First-principles data

Formula	Symmetry	Method	Magnetization M [μB per atom]
CaThB4C2	R-3m	r2SCAN meta-GGA	0.00